Calculated properties

At the r2SCAN meta-GGA level, a Zn atom (neighbours O at 1.91, 1.99 and 2.11 Å; H at 1.63 Å; nearest metal Zn at 2.67 Å; 1.63 Å from the defect) at an O vacancy holding one H (charge +1; as H on metal; the missing O was bonded to 1 In and 3 Zn; nearest metals Zn at 1.9 Å, Zn at 1.9 Å, In at 2.4 Å, Zn at 2.8 Å and In at 3.0 Å) in amorphous In-Zn-O with In:Zn = 1:2 (remark: such values missed their lab check; a learned potential made the glass; includes a lasting rearrangement of the glass) shows a nuclear quadrupole coupling constant C_Q of ⁶⁷Zn of 21.5 MHz and a quadrupolar asymmetry parameter ηQ of 0.61.